## SiO$_2$ on the polar planes of Al$_{0.25}$Ga$_{0.75}$N, Ga dangling bond (backed by three N) with Si in place of the Ga (charge +2; 1.6 Å into the Al0.25Ga0.75N from the interface at the metal face (0001) of Al0.25Ga0.75N; nearest its centre are Si at 0.0 Å, N at 1.7 Å and N at 1.7 Å) in a stack
PBEsol on HSE06 geometries results
remark: atoms' shifts narrowly missed their lab check; one small model of the interface
initial-state N 1s binding-energy shift caused by the defect (one atom 1.7 Å from the defect's centre, the lower in value of 2 sorts there): 1.34 eV
initial-state N 1s binding-energy shift caused by the defect (one atom 1.7 Å from the defect's centre, the higher in value of 2 sorts there): 1.46 eV
initial-state N 1s binding-energy shift caused by the defect (one atom 1.8 Å from the defect's centre): 1.31 eV
initial-state N 1s binding-energy shift caused by the defect (one atom 2.0 Å from the defect's centre): 1.53 eV
initial-state Ga 2p binding-energy shift caused by the defect (one atom 2.6 Å from the defect's centre): 1.26 eV
initial-state Al 2p binding-energy shift caused by the defect (one atom 2.6 Å from the defect's centre): 1.29 eV